| Crystal | Case | Method | Remark | Result |
|---|---|---|---|---|
| thermal ALD of TiSi2 on Si-terminated C49-TiSi2(021) (axes a < c < b) from Ti(CH3)Cl3, then SiHCl3, then H2 | doses: 10 Pa for 2 s then 100 Pa for 10 s then 100 Pa for 10 s, with 5 s purges | a mean-field microkinetic model on r²SCAN+rVV10//rev-vdW-DF2 (worse than guessing on published processes) | this model missed its lab check; the model has no sink for the precursor's carbon, so any that stays limits growth; some by-products' volatility is assumed; saturation is unsure, as dense layers rebuild the surface; no growth of TiSi2, with solid SiC favoured; that may be false, as this functional puts deposition too far uphill; not yet steady | net Si growth per cycle (100 °C) 0.00 atoms/nm²; net Ti growth per cycle (100 °C) 0.00 atoms/nm²; net Si growth per cycle (300 °C) -0.0065 atoms/nm²; net Ti growth per cycle (300 °C) 0.00 atoms/nm² |
| thermal ABC-type ALD of Ti5Si3 (A = Ti(C6H6)2, B = SiHCl3, C = H2) on Si/Ti-terminated Ti5Si3(0001) | doses: 10 Pa for 2 s then 100 Pa for 10 s then 100 Pa for 10 s, with 5 s purges | a mean-field microkinetic model on RPBE//rev-vdW-DF2 (worse than guessing on published processes) | this model missed its lab check; growth from the precursor alone may be false; the model has no sink for the precursor's carbon, so any that stays limits growth; some by-products' volatility is assumed; no growth of Ti5Si3; that may be false, as this functional puts deposition too far uphill | net Si growth per cycle (100 °C) 0.00 atoms/nm²; net Ti growth per cycle (100 °C) 0.00 atoms/nm² |
| thermal ALD of ZrSi2 on Si-terminated ZrSi2(021) (axes c < a < b) from ZrF4, then SiCl4, then H2 | doses: 10 Pa for 2 s then 100 Pa for 10 s then 100 Pa for 10 s, with 5 s purges | a mean-field microkinetic model on rev-vdW-DF2 (worse than guessing on published processes) | this model missed its lab check; some by-products' volatility is assumed; no growth of ZrSi2; that may be false, as this functional puts deposition too far uphill | net Si growth per cycle (300 °C) 0.00 atoms/nm²; net Zr growth per cycle (300 °C) 0.00 atoms/nm²; net Si growth per cycle (400 °C) -0.074 atoms/nm²; net Zr growth per cycle (400 °C) -0.037 atoms/nm² |